DFT results

zinc-blende GaP (space group F-43m), Si on Ga's site | DD-RSH-CAM (remark: not converged with the cell's size; this method missed its lab check) | charge-state transition level (1+/0) referenced to the VBM: 2.10 eV | charge-state transition level (1+/0) under the CBM: 0.21 eV; vs observed: GaP (F-43m): defect level below the conduction band = 0.085 eV (for Si, donor)
4H-silicon carbide (space group #186), Ni atom occupying a Si lattice site, most favourable atomic arrangement for each defect charge | DFT-r2SCAN (remark: not checked against measurements) | charge-state transition level (1-/2-) referenced to the VBM: 2.14 eV | pressure coefficient of the (-1/-2) transition level relative to the valence band maximum: 8 meV/GPa | rate of change with pressure of E<sub>C</sub> − E<sub>T</sub> for the (-1/-2) level: -6 meV/GPa
InGaZnO4 (space group P2/m), Tc on Ga's site, with its cations ordered, net spin 1 μB at charge +3 and 2 μB at charge +2 | DD-r2SCAN | charge-state transition level (3+/2+) referenced to the VBM: 0.67 eV | charge-state transition level (3+/2+) under the CBM: 3.41 eV
monoclinic hafnia, W atom occupying a Hf lattice site, spin-polarized, total moment 0 μB at charge state +2 and 1 μB at charge state +1 | DFT-r2SCAN (remark: this method missed its lab check) | charge-state transition level (2+/1+) referenced to the VBM: 2.21 eV | charge-state transition level (2+/1+) under the CBM: 2.38 eV
β-silicon nitride (space group #176), pair made of the Si vacancy and the N vacancy, most favourable atomic arrangement for each defect charge | DFT-r2SCAN (remark: not checked against measurements) | charge-state transition level (0/1-) referenced to the VBM: 1.02 eV | pressure coefficient of the (0/-1) transition level relative to the valence band maximum: -81 meV/GPa | rate of change with pressure of E<sub>C</sub> − E<sub>T</sub> for the (0/-1) level: 96 meV/GPa
zinc-blende aluminium phosphide, interstitial Si | DD-RSH-CAM (remark: a lower state may be missing; the guest may have taken a host atom's site; this method missed its lab check) | charge-state transition level (4+/2+) referenced to the VBM: 0.70 eV | charge-state transition level (4+/2+) under the CBM: 1.79 eV
monoclinic ordered Sc<sub>0.125</sub>Al<sub>0.875</sub>N (space group #8), interstitial Cr, ordered alloy | r2SCAN with HSE06 band edges (remark: a lower state may be missing; less sure for a partly filled d or f shell; a charge may not be stable; an unsure finite-size correction; the carriers may be the host's own; the host's gap may be too narrow) | charge-state transition level (4+/3+) referenced to the VBM: 0.09 eV | charge-state transition level (4+/3+) under the CBM: 5.25 eV
Sc on Mo's site in free-standing monolayer 2H-MoTe2 | rev-vdW-DF2 (remark: such values missed their lab check) | charge-state transition level (1-/2-) referenced to the VBM: 1.14 eV | charge-state transition level (1-/2-) under the CBM: -0.03 eV | ε(-1/-2) − E<sub>vac</sub>: -3.94 eV